HSE06@PBE run on In3Al2PAs4 (space group Cm) finished: calculated width of the largest electronic gap close to EF = 1.179 eV, calculated energy of the lowest unoccupied state relative to the highest occupied state = 1.179 eV
r²SCAN run on HfZrN2 (space group P-1), neutral N vacancy (next to 2 Hf and 4 Zr), 32-atom cell finished: near-Fermi-level density of states (DOS, window half-width ≈ 0.4 eV) = 0.323 states/eV per atom
SevenNet-l3i5 (machine-learned potential) run on AgBr6CsInK (space group #216) (remark: doubtful: the cell and its end members may not have kept one structure) finished: Cs2AgInBr6–K2AgInBr6 mixing energy (Fm-3m endmembers as reference) = 0.549 meV atom⁻¹
PBE run on F6NiZr (space group #225), Cr substitutional on Ni, 1 in 4 finished: lattice parameter along the a axis = 8.115 angstrom, mean dopant-site bond length (CN = 6) = 2.003 angstrom, relative change in mean atomic volume = 1.434 %